Computed values

rhombohedral Sb, 0.5 GPa / PBEsol / (V − V0)/V0: -1.076 %
WC-type NbN (P-6m2), 4 GPa / PBEsol / (V − V0)/V0: -1.151 %
Cu2FCl (P4/mmm), at 8 GPa / PBEsol / (V − V0)/V0: -7.596 %
NbSiC2 (P63mc), at 5 GPa / PBEsol / (V − V0)/V0: -2.357 %
Y2CuO4 (I4/mmm), at 2 GPa / PBEsol / (V − V0)/V0: -1.254 %
Ru4Pt2NiAl7 (P4mm), at 2 GPa / r2SCAN / (V − V0)/V0: -0.925 %
GeSc2Se2Te2 (I-4m2), at 3 GPa / PBEsol / (V − V0)/V0: -4.527 %
Au3Ag2Cu2Al2 (P3m1), 6 GPa / PBEsol / (V − V0)/V0: -3.735 %
WS3 (P4/nmm), 0.5 GPa / PBE+D3(BJ) / (V − V0)/V0: -2.194 %
Zr3HfO8 (P4/mmm), at 3 GPa / r2SCAN / (V − V0)/V0: -1.123 %
Mg2SiO4 (I4/mmm), 5 GPa / PBE / (V − V0)/V0: -2.570 %
Li2TaNbO6 (R3), 3 GPa / PBEsol / (V − V0)/V0: -3.302 %
ScVPSb (P6_3mc), 10 GPa / PBE / (V − V0)/V0: -7.838 %
RuFeAl2 (P4/mmm), 6 GPa / PBE / (V − V0)/V0: -3.077 %
MnS (P6_3/mmc), 3 GPa / PBE / (V − V0)/V0: -5.789 %
TiMo (R-3m), at 3 GPa / r2SCAN / (V − V0)/V0: -1.691 %
SnSi7Ge8 (P-4m2), 2 GPa / PBEsol / (V − V0)/V0: -2.416 %
CdSnO2 (P4/nmm), 4.5 GPa / r2SCAN / (V − V0)/V0: -6.692 %
Cu2Ga3Al3 (P-4m2), 5 GPa / PBEsol / (V − V0)/V0: -4.618 %
In5As2Sb3 (R3m), 1 GPa / PBE / (V − V0)/V0: -2.325 %
MnFe2Al (I4/mmm), 3 GPa / PBEsol / (V − V0)/V0: -1.269 %
CoNi7Si4 (P-3m1), at 15 GPa / PBE / (V − V0)/V0: -6.144 %
MoRe (P3m1), at 16 GPa / PBE / (V − V0)/V0: -4.970 %
InGaN2 (P3m1), at 2 GPa / PBE / (V − V0)/V0: -1.384 %